| Crystal | Case | Functional | Remark | Result |
|---|---|---|---|---|
| gas-phase reaction Rh(EtCp)(chd) + H2 → RhH(chd) + EtCpH | chd: 1,3-cyclohexadiene | ωB97M-V//PBE0-D3(BJ) | not checked against measurements | enthalpy of reaction at 298 K 235.5 kJ mol⁻¹; free energy change ΔG for the reaction at 298 K, 1 bar 210 kJ mol⁻¹; free energy change ΔG for the reaction at 500 K, 1 bar 192 kJ mol⁻¹; free energy change ΔG for the reaction at 700 K, 1 bar 176 kJ mol⁻¹ |
| gas-phase reaction InH2(NEtMe) → InH + HNEtMe | - | r2SCAN-D4//PBE0-D3(BJ) | not checked against measurements | enthalpy of reaction at 298 K 33.6 kJ mol⁻¹ |
| gas-phase reaction Hf(iBu)(OMe)3 → HfH(OMe)3 + Me2C=CH2 | - | r2SCAN-D4//PBE0-D3(BJ) | not checked against measurements | enthalpy of reaction at 298 K 102.4 kJ mol⁻¹ |
| the gas-phase reaction Ru(EtCp)Me(CO)2 + SiH4 → Ru(EtCp)H(CO)2 + SiH3Me | - | ωB97M(2)//PBE0-D3(BJ) | not checked against measurements | enthalpy of reaction at 298 K -63.0 kJ mol⁻¹ |
| the gas-phase reaction Ru(C2H5)Cp(CO)2 + SiH(OSiH3)3 → Ru(Si(OSiH3)3)Cp(CO)2 + C2H6 | second reactant: a molecular model of a hydride; surface modeled: silica | PW6B95-D3(BJ)//ωB97X-D3(BJ) | not checked against measurements | ΔH_rxn at 298 K -144.6 kJ mol⁻¹ |
| gas-phase reaction PH2(nPr) → PH + C3H8 | - | PBE0-D3(BJ) | not checked against measurements | enthalpy of reaction at 298 K 193.6 kJ mol⁻¹; reaction entropy at a temperature of 298 K and a pressure of 1 bar 145 J/(mol K) |
| the gas-phase reaction Zr(iPr)4 → ZrH(iPr)3 + propene | - | PBE0-D3(BJ) | not checked against measurements | enthalpy of reaction at 298 K 110.4 kJ mol⁻¹; reaction entropy at a temperature of 298 K and a pressure of 1 bar 141 J/(mol K) |
| gas-phase ligand-exchange reaction HfCl4 + SiH(CH3)3 → HfHCl3 + SiCl(CH3)3 | - | PW6B95-D3(BJ)//ωB97X-D3(BJ) | not checked against measurements | ΔH_rxn at 298 K 86.2 kJ mol⁻¹ |
| the gas-phase oxidative addition Ru(CH2CHCHCH2)(CO)2 + NH3 → RuH(CH2CHCHCH2)(NH2)(CO)2 | - | ωB97M-V//ωB97X-D3(BJ) | this method missed its lab check on transition metals' reaction enthalpies; a species has a lower, rearranged form | ΔH_rxn at 298 K 31.9 kJ mol⁻¹; reaction Gibbs energy ΔrG at 100 °C and 1 bar 88.4 kJ mol⁻¹; reaction Gibbs energy ΔrG at 200 °C and 1 bar 103.3 kJ mol⁻¹; reaction Gibbs energy ΔrG at 300 °C and 1 bar 117.9 kJ mol⁻¹; reaction Gibbs energy ΔrG at 400 °C and 1 bar 132.3 kJ mol⁻¹ |
| gas-phase insertion Co(tmeda)Cl2 + SiH2 → Co(SiH2Cl)(tmeda)Cl | tmeda: tetramethylethylenediamine | PBE0-D3(BJ)//ωB97X-D3(BJ) | the same calculation in ωB97M-V missed its lab check on transition metals' reaction enthalpies | ΔH_rxn at 298 K -207.5 kJ mol⁻¹ |
| the gas-phase reaction Sn(iPr)(NMe2)3 + H2O → Sn(iPr)(NMe2)2(OH) + HNMe2 | - | ωB97M-V//PBE0-D3(BJ) | not checked against measurements | enthalpy of reaction at 298 K -27.0 kJ mol⁻¹; free energy change ΔG for the reaction at 298 K, 1 bar -38 kJ mol⁻¹; free energy change ΔG for the reaction at 500 K, 1 bar -46 kJ mol⁻¹; free energy change ΔG for the reaction at 700 K, 1 bar -55 kJ mol⁻¹ |
| gas-phase reaction SiI3N(C(CH3)(NCH(CH3)2))(CH(CH3)2) → SiI3N(C(CH3)(NCH(CH3)2))(CHCH3) + CH3 | - | PBE0-D3(BJ) | not checked against measurements | enthalpy of reaction at 298 K 309.4 kJ mol⁻¹; entropy change on reaction at a temperature of 298 K and a pressure of 1 bar 185 J/(mol K) |
| gas-phase reaction Rh(acac)(cod) → Rh(cyclo[CH2CH2CHCHCH2CHCHCH])(acac) + H | acac: acetylacetonate, cod: 1,5-cyclooctadiene | ωB97M-V//PBE0-D3(BJ) | not checked against measurements | enthalpy of reaction at 298 K 370.6 kJ mol⁻¹ |
| gas-phase oxidative addition Ir(C2H4)Cp + HCl → IrH(C2H4)CpCl | - | PW6B95-D3(BJ)//ωB97X-D3(BJ) | the same calculation in ωB97M-V missed its lab check on transition metals' reaction enthalpies | ΔH_rxn at 298 K -179.8 kJ mol⁻¹ |
| gas-phase reaction Ti(NMe2)3(NiPr2) → TiH(NMe2)3 + iPrN=CMe2 | - | r2SCAN-D4//PBE0-D3(BJ) | not checked against measurements | enthalpy of reaction at 298 K 164.3 kJ mol⁻¹ |
| gas-phase reaction MoF6 + NH3 → MoF5(NH2) + HF | - | CCSD(T)//PBE0-D3(BJ) | not checked against measurements | enthalpy of reaction at 298 K 9.5 kJ mol⁻¹ |
| the gas-phase insertion Ga(CH3)3 + SiF2 → Ga(SiF2CH3)(CH3)2 | - | PBE0-D3(BJ)//ωB97X-D3(BJ) | - | ΔH_rxn at 298 K -172.0 kJ mol⁻¹ |
| gas-phase reaction MoCl5 + Si(NH2)4 → Mo(NHSi(NH2)3)Cl4 + HCl | second reactant: a molecular model of an amino group; surface modeled: silicon nitride | r2SCAN-D4//ωB97X-D3(BJ) (ωB97X-V for some structures) | not checked against measurements; the new group bends back onto the metal, which a surface may not allow | ΔH_rxn at 298 K -59.8 kJ mol⁻¹ |
| gas-phase reaction BCl2(NiPr2) → BCl2(NHiPr) + propene | - | ωB97M-V//PBE0-D3(BJ) | not checked against measurements | enthalpy of reaction at 298 K 56.3 kJ mol⁻¹; free energy change ΔG for the reaction at 298 K, 1 bar -3 kJ mol⁻¹; free energy change ΔG for the reaction at 500 K, 1 bar -43 kJ mol⁻¹; free energy change ΔG for the reaction at 700 K, 1 bar -83 kJ mol⁻¹ |
| gas-phase reaction PtF6 → PtF5 + F | - | PBE0-D3(BJ) | not checked against measurements; spin-orbit coupling is treated only roughly | enthalpy of reaction at 298 K 210.2 kJ mol⁻¹; entropy change on reaction at a temperature of 298 K and a pressure of 1 bar 170 J/(mol K) |
| gas-phase reaction SiH3(NSi2H6) + HF → SiH3F + disilazane | NSi2H6: disilylamido | ωB97M-V//PBE0-D3(BJ) | not checked against measurements | enthalpy of reaction at 298 K -65.7 kJ mol⁻¹; free energy change ΔG for the reaction at 298 K, 1 bar -71 kJ mol⁻¹; free energy change ΔG for the reaction at 500 K, 1 bar -75 kJ mol⁻¹; free energy change ΔG for the reaction at 700 K, 1 bar -77 kJ mol⁻¹ |
| gas-phase reaction CHCOH → CHCO + H | - | CCSD(T)//PBE0-D3(BJ) | - | enthalpy of reaction at 298 K 300.4 kJ mol⁻¹ |
| gas-phase reaction Sb(OMe)3 → SbH(OMe)2 + HCHO | - | CCSD(T)//PBE0-D3(BJ) | not checked against measurements | enthalpy of reaction at 298 K 138.3 kJ mol⁻¹ |
| gas-phase abstraction Pt(CH3)2(cod) + OH → Pt(CH2)(CH3)(cod) + H2O | cod: 1,5-cyclooctadiene | PBE0-D3(BJ)//ωB97X-D3(BJ) | the same calculation in ωB97M-V missed its lab check on transition metals' reaction enthalpies | ΔH_rxn at 298 K -87.7 kJ mol⁻¹ |